RPBE//r2SCAN+rVV10 run on originally bare (0001) face of alpha-Al2O3 with 2.9 oxygen atoms removed per square nanometer and 2 Br put in place of each, removal of one surface atom as AlBr3(g), cell area 1.37 nm² (remark: not checked against measurements; a rebuilt layer, which a real surface needn't reach; an upper bound) finished: minimum removal energy over the sites sampled, any ligands coming from the surface = 3.22 eV
rev-vdW-DF2 run on SiF4 adsorbed on Si-terminated tetragonal WSi2(112) precovered with 14.5 Si per nm², 1.24 nm² cell (remark: an adsorbed state may be short-lived; the search may have missed a lower arrangement of the layer) finished: net atoms-in-molecules (AIM) charge of the adsorbate = -0.06 e, adsorption-induced work function change = 0.02 eV, maximum harmonic vibrational wavenumber of the adsorbate = 983 1/cm
CCSD(T)//ωB97X-D3(BJ) run on gas-phase dissociative ionization e⁻ + BMe2(NC4H8) → BMe(NC4H8) + CH3⁺ + 2 e⁻, ligand: pyrrolidino (remark: not checked against measurements) finished: 0 K thermochemical limit for the reaction = 14.20 eV
HISS run on near-interface interstitial H atom in the pseudomorphic In0.5Ga0.5As-on-InP(001) stack, depth 7.0 Å in InP from interface 1, P-bonded (1) at charge +1, In-bonded (1) at charge -1 (remark: one site in one model; shallow levels aren't counted; its depth differs with its charge) finished: sole stable charge state within the In0.5Ga0.5As band gap = 1 e
r2SCAN+rVV10//rev-vdW-DF2 run on CH3O-covered Si/Ti-terminated Ti5Si3(0001), A = 1.44 nm² (remark: not checked against measurements; the surface itself rearranges; run without spin, with rev-vdW-DF2's change with spin added; the program warned about an electronic state) finished: integral formation energy per adsorbate at 9.7 nm⁻² coverage, vs. CH4(g), H2O(g) and H2(g) = -0.03 eV
HSE06 ΔSCF on r2SCAN+rVV10 geometries run on germanium (100) surface in the 2×1 reconstruction with one hydrogen atom bonded to each dimer atom, F atom (bonded to Ge of the surface; F-surface Ge 1.79 Å) of reacted XeF2 (split into Xe (with no bond to the surface) and 2 × F (on Ge)), surface coverage 0.78 nm⁻² (remark: its lab check passed, but had no case like this; other products may be lower) finished: BE(F 1s) relative to E_vac of the surface prior to adsorption (single-line experimental calibration) = 689.10 eV
PBEsol ΔSCF on r2SCAN+rVV10 geometries run on clean (-111)-oriented monoclinic ZrO2 surface, F atom (bonded to C, and to Zr of the surface) of intact adsorbed CF4, surface coverage 0.75 nm⁻² (remark: not checked against measurements) finished: F 1s BE shift (reference: F attached to C in CF4 vapor) = -0.71 eV
PBEsol ΔSCF on r2SCAN+rVV10 geometries run on bare β-Si3N4(0001), surface N atom (bonded to 2 Si, and to C of the adsorbate; 0.3 Å below the adsorbate-free surface's top heavy atom) beside reacted dicobalt hexacarbonyl tert-butylacetylene (split into C12H9Co2O6 (on N and Si) and H (on N)), coverage 0.67 per nm² (remark: its lab check passed, but had no case like this; the surface is metastable, as it has a lower form; other products may be lower) finished: BE(N 1s) relative to E_vac of the surface prior to adsorption (single-line experimental calibration) = 403.63 eV, XPS chemical shift of N 1s from the substrate component = 0.82 eV
HSE run on o-HfO2 [Pca2_1], scandium-on-hafnium substitution (Sc_Hf), charge 0, spin 1/2, about C1 symmetry, nucleus: Sc with 7 O at 2.11 to 2.31 Å, part of the defect, 2.16 Å from the atom with the most spin (remark: a lower, rearranged state exists; the electron may be partly the host's own) finished: Voronoi spin population of the atom = -0.010 electrons, s-orbital spin population in the atom's PAW sphere = -0.001 electrons, PAW-sphere p spin population of the atom = -0.002 electrons, d-projected spin magnetization within the atom's PAW sphere = -0.010 electrons
r²SCAN run on TiTaN2 [I41/amd], In on N's site, an ordered alloy finished: Bader charge on In = -0.65 e, In site moment, m(In) = 0 Bohr magnetons, defect relaxation volume = 21.4 Å3, minimum In-Ti distance = 2.37 angstrom, minimum In-Ta distance = 2.50 angstrom, minimum In-N distance = 2.74 angstrom
r2SCAN+rVV10//rev-vdW-DF2 run on reaction between surface-bound Al(CH3) and H that leaves Al and CH4 adsorbed on a Ni2Al3(10-11) surface terminated by aluminum (remark: this method puts whole depositions too far uphill) finished: reaction energy relative to isolated adsorbed species, without coadsorbate interactions = 0.35 eV
r2SCAN molecular dynamics run on clean Si(100)-p(2×2) with buckled dimers, one impact of a neutral 25 eV H atom, incidence: normal, impact parameters: 1.79 Å (first-layer Si) and 0.84 Å (Si, 1.4 Å deep), slab temperature: 0 K, depth origin: topmost host atom, positive downward (remark: the pseudopotentials make the closest collision's repulsion too low; one trajectory, not a mean) finished: ΔPE at 60.9 fs = 4.43 eV
r²SCAN run on single O atom inserted into amorphous Ti35Si22N43, in one cell, at the most stable site, with nearby atoms Si 1.63, Ti 2.02, Ti 2.14 Å away (remark: a most stable site has a host atom moved to another place, and a lower one may have been missed; a learned potential made the glass) finished: lowest of the three normal-mode frequencies of oxygen in a rigid host = 266 1/cm, rigid-host ν_vib(O) for the middle of the three modes = 362 1/cm, O vib. freq. (highest of 3, fixed host) = 814 1/cm
r2SCAN molecular dynamics run on monolayer of MoS2, then modified (S replaced by 2 O: 5.7 per nm²), recoil ejection of SO2 from the surface, recoil: 1.678 eV to whole SO2, direction: outward normal, S-O bonds to surface: 2, depth of group's S below highest atom: 0.71 Å, cell: 1.40 nm², temperature: 0 K, one trajectory (remark: may be off, as the trajectory didn't conserve energy well) finished: emission angle θ with respect to the surface normal as the SO3 comes clear = 14 degrees, lateral KE of the ejected SO3 as it comes clear = 0.01 eV, ro-vibrational KE of SO3 upon detachment from the surface = 0.26 eV, total kinetic energy of the slab atoms at the moment the SO3 comes clear = 0.75 eV, max atomic displacement (slab atoms, at the time of SO3 escape) = 0.96 angstrom
rev-vdW-DF2 run on RuCl4 adsorbed on Ru/Si-terminated CsCl-type RuSi(110) precovered with 4.1 N(CH3)2 per nm², A = 0.97 nm² (remark: this method missed its lab check on clean surfaces; the surface itself rearranges; the layer rearranges into a higher form than its reference, and a lower one may exist; an adsorbed state may be short-lived) finished: adsorption energy ΔE_ads (exothermic negative) = -1.62 eV, weakening of adsorption relative to the clean surface (positive if weaker) = 2.73 eV
LAK on r2SCAN geometries run on amorphous multicomponent oxide with In, Ga and Zn cations in a mole ratio of 1:2:1, In atom (bonded to 5 O; 3.80 Å from the defect) at an O vacancy holding two H (charge 0; as two H on metals; the missing O was bonded to 2 Ga and 1 Zn; nearest metals Zn at 1.7 Å, Ga at 1.9 Å, Ga at 2.1 Å, Ga at 3.1 Å and Zn at 3.3 Å) (remark: such values missed their lab check, which had only other elements; a learned potential made the glass) finished: C_Q(¹¹⁵In) = 114 MHz
r²SCAN run on C_O with added H near the a-HfO2/a-In3GaZn2O8 interface, 6.4 Å from interface 2 on the amorphous In3GaZn2O8 side (remark: one site in one model; a metastable level in HSE06; the glass itself may hold the carrier; the passivant doesn't stay bonded at the defect; includes a wider rearrangement of the stack; the same calculation in HSE06 missed its lab check) finished: ε(+6/+5) − E_VBM, a-In3GaZn2O8 = 0.32 eV
harmonic transition-state theory on r2SCAN+rVV10//rev-vdW-DF2 run on the reaction Si3H8* → SiH3SiH2* + SiH3* on Si-terminated MnP-type RhSi(011) (axes b < a < c) precovered with 4.4 CH2CHCH2 per nm², 1.58 nm² cell (remark: the same calculation in rev-vdW-DF2 missed its lab check on clean surfaces' barriers; no saddle, and the path may rise further) finished: log10(k1/s⁻¹), forward step, T = 200 °C = -15.6, log10(k1/s⁻¹), forward step, T = 300 °C = -10.4, log10(k1/s⁻¹), forward step, T = 400 °C = -6.7, log10 of the reactive sticking coefficient at 300 °C, neglecting site blocking by the layer = -23.1
LAK on r2SCAN geometries run on amorphous multicomponent oxide with In, Ga and Zn cations in a mole ratio of 1:1:4, O atom (bonded to 1 In and 2 Zn; to 2 In and 2 Zn without the defect; 3.29 Å from the defect) at interstitial H (charge -1; as a hydroxyl; nearest metals Zn at 2.4 Å, Ga at 2.6 Å, Zn at 2.6 Å, Ga at 2.7 Å and Zn at 2.8 Å) (remark: such values missed their lab check; a learned potential made the glass; the structure isn't a minimum in HSE06; it may ionize in a larger cell; metals trap two of the electrons, and in HSE06 such forms are almost never as stable as charge +1; includes a lasting rearrangement of the glass) finished: C_Q (e²qQ/h) of ¹⁷O = 2.99 MHz
LAK on r2SCAN geometries run on amorphous Ga-Zn-O with Ga:Zn = 1:5, Zn atom (bonded to 4 O; 3.84 Å from the defect) at an O vacancy holding one H (charge +1; as H on metal; the missing O was bonded to 1 Ga and 2 Zn; nearest metals Zn at 1.7 Å, Zn at 1.9 Å, Ga at 2.4 Å, Zn at 2.8 Å and Zn at 2.8 Å) (remark: such values missed their lab check; a learned potential made the glass) finished: ⁶⁷Zn quadrupolar coupling constant C_Q = -15.6 MHz
HISS run on 2Si+1Ga-backed N dangling-bond trap near Si3N4 on polar-face Al0.25Ga0.75N, 1.3 Å deep in a-Si3N4 beyond interface no. 1 (metal-polar Al0.25Ga0.75N(0001)) (remark: one site in one model; the carrier is trapped on other atoms nearby; the same calculation in HSE06 missed its lab check) finished: E(0/-1) − EV, with EV of Al0.25Ga0.75N = 1.70 eV
HSE06 ΔSCF on r2SCAN+rVV10 geometries run on bare Cu2O(111), C atom (in CH3; bonded to 3 H, and to Cu of the surface) of reacted Hf(MeCp)2Me(OMe) (split into C13H17HfO (on O) and CH3 (on Cu)), coverage 0.81 per nm² (remark: its lab check passed, but had no case like this; another termination may be more stable; the surface is metastable, as it has a lower form; includes a rearrangement of the slab; other products may be lower) finished: BE(C 1s) relative to E_vac of the surface prior to adsorption (single-line experimental calibration) = 287.89 eV
binary-encounter-Bethe (BEB) theory on G0W0 levels//ωB97X-D3(BJ) run on gaseous Zn(NMe2), name: (dimethylamido)zinc (remark: not checked against measurements) finished: total electron-impact ionization cross section at 50 eV = 11.3 Å², total electron-impact ionization cross section at 70 eV = 12.0 Å², total electron-impact ionization cross section at 100 eV = 11.8 Å², total electron-impact ionization cross section at 200 eV = 9.80 Å², total electron-impact ionization cross section at 500 eV = 6.15 Å², total electron-impact ionization cross section at 1000 eV = 3.88 Å²
PBEsol ΔSCF on r2SCAN geometries run on zinc-blende GaAs, tellurium-on-arsenic substitution next to the arsenic vacancy (Te_As–V_As), charge +2, atom: Ga with 2 As at 2.51 Å, 1 Ga at 2.83 Å and 1 Te at 2.94 Å, 1.9 Å from the defect (remark: such values missed their lab check, which had only other elements; one k-point can split like atoms by about 0.3 eV; less sure, as charge may have moved towards the hole) finished: ΔBE(Ga 2p) vs. defect-free bulk = 0.39 eV